Calculated properties

Formula	Space group	Method	Closest interatomic contact involving lead [Å]
PbSnS2	C2/m	rev-vdW-DF2	2.948